{"formula": "La3Mo2WN6", "sg": "#12", "xc": "LDA", "density of states within about 0.4 eV of the Fermi energy [states/eV per atom]": 0.338}
{"formula": "Ba2NiP", "sg": "R3m", "case": "neutral Ba vacancy (site 2 of 2), 28-atom cell", "xc": "PBEsol", "density of states within about 0.4 eV of the Fermi energy [states/eV per atom]": 0.674}
{"formula": "Ca3MgAg2", "sg": "P4/mmm", "case": "neutral Mg vacancy, 24-atom cell", "xc": "r2SCAN", "density of states within about 0.4 eV of the Fermi energy [states/eV per atom]": 0.663}
{"formula": "BaScB2O6", "sg": "R-3", "case": "neutral Sc-on-Ba antisite, 40-atom cell", "xc": "r2SCAN+D3(BJ)+SOC", "density of states within about 0.4 eV of the Fermi energy [states/eV per atom]": 0.505}
{"formula": "TiV3S8", "sg": "Immm", "xc": "r2SCAN", "density of states within about 0.4 eV of the Fermi energy [states/eV per atom]": 0.658}
{"formula": "Sc3ZrCo8", "sg": "R3m", "xc": "r2SCAN+rVV10", "remark": "doubtful: the cells may be in different spin or electronic states, so their differences needn't come from the stated change", "density of states within about 0.4 eV of the Fermi energy [states/eV per atom]": 1.231}
{"formula": "Pd3In", "sg": "#221", "xc": "MS2", "density of states within about 0.4 eV of the Fermi energy [states/eV per atom]": 0.758}
{"formula": "LaYAg2", "sg": "Fm-3m", "case": "Pt substituting for Ag, 1 in 16", "xc": "HSE06", "density of states within about 0.4 eV of the Fermi energy [states/eV per atom]": 0.661}
{"formula": "manganese aluminum", "sg": "#221", "case": "Re_Mn defect, substitution level 1/16", "xc": "mBEEF", "density of states within about 0.4 eV of the Fermi energy [states/eV per atom]": 0.508, "degree of spin polarisation around EF [%]": -43.60, "net spin magnetisation per cell [μ_B]": 49.72, "highest spin magnetic moment among all atomic sites [μ_B]": 3.478}
{"formula": "MnAl12", "sg": "#204", "case": "Bi_Mn defect, substitution level 1/4", "xc": "LDA", "density of states within about 0.4 eV of the Fermi energy [states/eV per atom]": 0.384}
{"formula": "WTi2Si2C5", "sg": "R3m", "case": "neutral Si vacancy (site 1 of 2), 40-atom cell", "xc": "PBEsol", "remark": "doubtful: the average over energy may be far from the value at the Fermi level itself, and can even change the other way", "density of states within about 0.4 eV of the Fermi energy [states/eV per atom]": 0.274}
{"formula": "NbWMoSe6", "sg": "#8", "xc": "r2SCAN+D3(BJ)", "density of states within about 0.4 eV of the Fermi energy [states/eV per atom]": 0.352}
{"formula": "IrCo3Si2", "sg": "#26", "case": "neutral O_i defect, 24-site supercell", "xc": "SOGGA", "density of states within about 0.4 eV of the Fermi energy [states/eV per atom]": 0.858, "degree of spin polarisation around EF [%]": -23.28, "net spin magnetisation per cell [μ_B]": 6.878, "highest spin magnetic moment among all atomic sites [μ_B]": 0.950}
{"formula": "Hf5S3Se5Te2", "sg": "#156", "case": "neutral S_Se defect (site 5 of 5), 45-site supercell", "xc": "rev-vdW-DF2", "density of states within about 0.4 eV of the Fermi energy [states/eV per atom]": 0.231}
{"formula": "YbPd2Si", "sg": "#62", "xc": "HSE06", "density of states within about 0.4 eV of the Fermi energy [states/eV per atom]": 0.429}
{"formula": "TiNi2Al", "sg": "P63/mmc", "case": "neutral Ti-on-Ni antisite, 32-atom cell", "xc": "r2SCAN+rVV10", "density of states within about 0.4 eV of the Fermi energy [states/eV per atom]": 0.633}
{"formula": "HfZrSnN", "sg": "#187", "xc": "MS1", "density of states within about 0.4 eV of the Fermi energy [states/eV per atom]": 0.426}
{"formula": "Pd8InAl2", "sg": "#2", "case": "neutral V_Pd defect (next to 3 Al, 1 In and 9 Pd), 33-site supercell", "xc": "HSE06", "density of states within about 0.4 eV of the Fermi energy [states/eV per atom]": 0.279}
{"formula": "PdZrWSe6", "case": "neutral W-on-Se antisite (site 6 of 6) in a sheet, 27-atom cell", "xc": "HSE06", "density of states within about 0.4 eV of the Fermi energy [states/eV per atom]": 0.151}
{"formula": "MoVS3Se", "sg": "Pmm2", "xc": "r2SCAN", "density of states within about 0.4 eV of the Fermi energy [states/eV per atom]": 0.500}
{"formula": "Sn3Ge7C2", "sg": "#8", "case": "Sb_Sn defect (site 1 of 3), substitution level 1/9", "xc": "HSE06", "density of states within about 0.4 eV of the Fermi energy [states/eV per atom]": 0.131}
{"formula": "K3Sb2", "sg": "#15", "case": "Sr_K defect (14-fold site), substitution level 1/18", "xc": "HSE06", "remark": "doubtful: the average over energy may be far from the value at the Fermi level itself, and can even change the other way", "density of states within about 0.4 eV of the Fermi energy [states/eV per atom]": 0.541}
{"formula": "Hf3Zr4TiN8", "sg": "#8", "case": "neutral N_i defect, 48-site supercell", "xc": "BEEF-vdW", "density of states within about 0.4 eV of the Fermi energy [states/eV per atom]": 0.324}
{"formula": "Ru2Al3", "sg": "#139", "case": "Cu_Ru defect, substitution level 1/10", "xc": "HSE06", "density of states within about 0.4 eV of the Fermi energy [states/eV per atom]": 0.179}